formula  case  functional  remark  result
B-doped wurtzite Al$_{0.75}$Sc$_{0.25}$N with B on 8.33% of cation sites  (0001) film at 0% biaxial strain, one quasi-random Al32Sc12B4N48 cell, lowest unconstrained path found for polarization reversal in 48 formula units  PBEsol  not checked against measurements  polarization switching barrier 50.0 meV per formula unit
In-doped wurtzite AlN with In on 16.7% of cation sites  stress-free, one quasi-random Al40In8N48 cell, uniform polarization reversal through the layered hexagonal structure  r2SCAN  not checked against measurements  polarization switching barrier 321.8 meV per formula unit; energy difference between the reversed and initial states at fixed dopant positions 0.3 meV per formula unit; spontaneous polarization P$_{s}$ (half the switched charge along c) 130.1 μC/cm2
o-HfO$_{2}$ (Pca2₁, polar) with 3.12% of O sites vacant and uncompensated  stress-free, Hf32O62 cell, lowest unconstrained path found for polarization reversal in 32 formula units  LDA  not checked against measurements; may be too low; a path that begins at a vacancy wasn't tried  polarization switching barrier 57.5 meV per formula unit
polar Pca2₁ phase of Hf$_{0.5}$Zr$_{0.5}$O$_{2}$ with 9.38 cat.% Ca and compensating vacancies on 4.69% of O sites  stress-free, one quasi-random Zr15Hf14Ca3O61 cell, uniform polarization reversal with the polar and spacer layers swapping roles  PBEsol  not checked against measurements; a more distorted form of the stress-free polar phase is lower; includes an atom's hop to another site  polarization switching barrier 8.9 meV per formula unit; energy difference between the reversed and initial states at fixed dopant positions -2.8 meV per formula unit; spontaneous polarization P$_{s}$ (half the switched charge along c) 37.2 μC/cm2
(Zn, W)-codoped w-AlN with Zn on 25% and W on 8.33% of cation sites  stress-free, one quasi-random Al32Zn12W4N48 cell, uniform polarization reversal through the layered hexagonal structure  r2SCAN  not checked against measurements; a structure wasn't relaxed in its final electronic state; an electronic state is unsure; a structure has almost no gap, so the k-mesh may be too coarse  polarization switching barrier 219.6 meV per formula unit; energy difference between the reversed and initial states at fixed dopant positions 19.8 meV per formula unit
In-doped wurtzite Ga$_{0.75}$Sc$_{0.25}$N with In on 2.08% of cation sites  stress-free, one quasi-random Ga35Sc12InN48 cell, lowest unconstrained path found for polarization reversal in 48 formula units  LDA  not checked against measurements  polarization switching barrier 93.3 meV per formula unit
polar orthorhombic HfO$_{2}$ with Ti substituting for 12.5% of the cations  stress-free, one quasi-random Hf28Ti4O64 cell, uniform polarization reversal with oxygen crossing the cation planes, through Pbcm  HSE06 on r²SCAN+rVV10 geometries  not checked against measurements  polarization switching barrier 160.7 meV per formula unit
polar Pca2₁ phase of HfO$_{2}$ with 12.5 cat.% Fe and compensating vacancies on 3.12% of O sites  stress-free, one quasi-random Hf28Fe4O62 cell, uniform polarization reversal with the polar and spacer layers swapping roles  r2SCAN  not checked against measurements; the band's highest image may be no saddle; an electronic state is unsure; another path to the same state is lower  polarization switching barrier 96.5 meV per formula unit
polar orthorhombic (Pca21) ZrO$_{2}$ with Ga on 6.25% of the cation sites and F on 3.12% of the anion sites  stress-free, one quasi-random Zr30Ga2O62F2 cell, uniform polarization reversal with oxygen crossing the cation planes, through Pbcm  r2SCAN  not checked against measurements  polarization switching barrier 131.4 meV per formula unit; energy difference between the reversed and initial states at fixed dopant positions 0.2 meV per formula unit; spontaneous polarization P$_{s}$ (half the switched charge along c) 72.4 μC/cm2
polar Pca2₁ phase of ZrO$_{2}$ with 3.12 cat.% Sr and compensating vacancies on 1.56% of O sites  (111) film at +3% biaxial strain, one quasi-random Zr31SrO63 cell, uniform polarization reversal with oxygen crossing the cation planes, through Pbcm  r²SCAN+rVV10  not checked against measurements  polarization switching barrier 149.6 meV per formula unit; energy difference between the reversed and initial states at fixed dopant positions -1.9 meV per formula unit; spontaneous polarization P$_{s}$ (half the switched charge along c) 75.0 μC/cm2; out-of-plane spontaneous polarization 42.1 μC/cm2
(Mg, Ti)-codoped w-AlN with Mg on 16.7% and Ti on 16.7% of cation sites  stress-free, one quasi-random Al32Mg8Ti8N48 cell, lowest unconstrained path found for polarization reversal in 48 formula units  r2SCAN  not checked against measurements  polarization switching barrier 64.8 meV per formula unit
polar Pca2₁ phase of ZrO$_{2}$ with 3.12 cat.% Ca and compensating vacancies on 1.56% of O sites  stress-free, one quasi-random Zr31CaO63 cell, uniform polarization reversal with oxygen crossing the cation planes, through Pbcm  PBEsol  not checked against measurements  polarization switching barrier 135.8 meV per formula unit; energy difference between the reversed and initial states at fixed dopant positions -0.1 meV per formula unit; spontaneous polarization P$_{s}$ (half the switched charge along c) 65.2 μC/cm2
polar orthorhombic (Pca21) ZrO2 with La on 6.25% of the cation sites, compensating vacancies on 1.56% of the O sites and uncompensated vacancies on 1.56% of the O sites  stress-free, one quasi-random Zr30La2O62 cell, uniform polarization reversal through the tetragonal structure  HSE06 on r²SCAN+rVV10 geometries  not checked against measurements; an electronic state is unsure  polarization switching barrier 45.8 meV per formula unit
polar orthorhombic (Pca21) Hf0.5Zr0.5O2 with Lu on 6.25% of the cation sites and Ta on 6.25% of the cation sites  stress-free, one quasi-random Hf14Zr14Lu2Ta2O64 cell, uniform polarization reversal through the tetragonal structure  PBEsol  not checked against measurements  polarization switching barrier 55.8 meV per formula unit; energy difference between the reversed and initial states at fixed dopant positions -3.0 meV per formula unit; spontaneous polarization P$_{s}$ (half the switched charge along c) 54.2 μC/cm2
o-HfO$_{2}$ (Pca21) with 6.25 cation % La filled layer by layer into adjacent cation planes stacked along [001] and compensating vacancies at 1.56% of the O positions  stress-free, Hf30La2O63 cell, lowest unconstrained path found for polarization reversal in 32 formula units  r2SCAN  not checked against measurements  polarization switching barrier 45.5 meV per formula unit
La-doped wurtzite Al$_{0.67}$Sc$_{0.33}$N with La on 8.33% of cation sites  (0001) film at -2% biaxial strain, one quasi-random Al28Sc16La4N48 cell, uniform polarization reversal through the layered hexagonal structure  PBEsol  not checked against measurements  polarization switching barrier 375.5 meV per formula unit; energy difference between the reversed and initial states at fixed dopant positions 11.4 meV per formula unit; spontaneous polarization P$_{s}$ (half the switched charge along c) 115.0 μC/cm2